DFT results

Calculations on a 2D sheet of Bi₂Cl₃I₃ with LAK (remark: doubtful) yield a VBM depth below vacuum of 7.05 eV.